## titanium cobalt nickel silicide (Ti₂Co₂NiSi₄) [No. 156], (112̄0) slab, 5.6 Å thick
PBEsol results
average distance from each atom to its closest neighbor: 2.296 Å
slab thickness d between the centres of the outermost atoms: 4.399 Å
minimum distance between any two atoms: 2.216 Å

## TiNi₂Al₃ intermetallic [No. 164], (101̄0) slab, 4.8 Å thick
PBE results
average distance from each atom to its closest neighbor: 2.435 Å
slab thickness d between the centres of the outermost atoms: 3.711 Å
minimum distance between any two atoms: 2.358 Å

## palladium diselenide (PdSe₂) [No. 205], (001) slab, 12.5 Å thick
PBEsol results
average distance from each atom to its closest neighbor: 2.459 Å
slab thickness d between the centres of the outermost atoms: 10.83 Å
minimum distance between any two atoms: 2.399 Å

## KO₃Br, slab model of the (112̄0) surface, approximately 12 Å thick, with Se on the outermost O sites
PBEsol results
average distance from each atom to its closest neighbor: 1.958 Å
thickness excluding van der Waals radii: 12.66 Å
dNN between a substituted site and the rest of the film: 2.279 Å

## GeSiN₂O(010) surface [No. 9], 8.4 Å thick
LDA results
average distance from each atom to its closest neighbor: 1.682 Å
slab thickness d between the centres of the outermost atoms: 7.080 Å
minimum distance between any two atoms: 1.614 Å

## corundum-type In2O3 [R-3c], (0001) surface, 4.9 Å film
r²SCAN results
average distance from each atom to its closest neighbor: 2.031 Å
slab thickness d between the centres of the outermost atoms: 3.179 Å
minimum distance between any two atoms: 1.998 Å

## RhCo intermetallic [No. 187], (112̄0) slab, 8.0 Å thick
PBE results
average distance from each atom to its closest neighbor: 2.486 Å
slab thickness d between the centres of the outermost atoms: 6.676 Å
minimum distance between any two atoms: 2.418 Å

## molybdenum diphosphide (MoP₂) [No. 12], (100) slab, 11.2 Å thick
PBE results
average distance from each atom to its closest neighbor: 2.414 Å
slab thickness d between the centres of the outermost atoms: 9.382 Å
minimum distance between any two atoms: 2.253 Å

## TaMo3N4, (10-10) film, about 7 Å thick, with P for the outermost N
PBEsol results
average distance from each atom to its closest neighbor: 2.169 Å
thickness excluding van der Waals radii: 7.925 Å
dNN between a substituted site and the rest of the film: 2.463 Å

## potassium thallium iodide (KTlI₂) [No. 123], (110) slab, 9.2 Å thick
PBE results
average distance from each atom to its closest neighbor: 3.650 Å
slab thickness d between the centres of the outermost atoms: 6.082 Å
minimum distance between any two atoms: 3.510 Å

## zirconium titanium nitride (ZrTiN₂) [No. 187], (112̄0) slab, 9.1 Å thick
PBEsol results
average distance from each atom to its closest neighbor: 2.080 Å
slab thickness d between the centres of the outermost atoms: 7.726 Å
minimum distance between any two atoms: 1.962 Å

## Au₄Ag intermetallic [No. 71], (001) slab, 14.7 Å thick
PBE results
average distance from each atom to its closest neighbor: 2.875 Å
slab thickness d between the centres of the outermost atoms: 12.99 Å
minimum distance between any two atoms: 2.849 Å

## lanthanum scandium telluride (LaScTe) [No. 129], (100) slab, 8.9 Å thick
PBE results
average distance from each atom to its closest neighbor: 3.131 Å
slab thickness d between the centres of the outermost atoms: 6.811 Å
minimum distance between any two atoms: 3.056 Å

## rock-salt ScN [Fm-3m], (001) surface, 6.7 Å film
PBEsol results
average distance from each atom to its closest neighbor: 2.178 Å
slab thickness d between the centres of the outermost atoms: 4.371 Å
minimum distance between any two atoms: 2.171 Å

## ilmenite-type lithium metaniobate(0001) surface [No. 148], 18.9 Å thick
PBEsol results
average distance from each atom to its closest neighbor: 1.925 Å
slab thickness d between the centres of the outermost atoms: 17.14 Å
minimum distance between any two atoms: 1.881 Å

## cinnabar (mercury(II) sulfide), (101̄0) slab, 8.3 Å thick
PBEsol results
average distance from each atom to its closest neighbor: 2.372 Å
slab thickness d between the centres of the outermost atoms: 7.798 Å
minimum distance between any two atoms: 2.335 Å